Computed values

Ru diffusion along the coincidence interface of Cu(111) with Ta-terminated WC-type TaN(0001), matched at 4:3 surface cells, rotated by 30°, TaN strained by -0.6% and -0.6% by r²SCAN (remark: this method missed its lab check; an idealized interface; may depend on the cell's width) → segregation energy from its most stable site in bulk Cu (negative if bound) -1.05 eV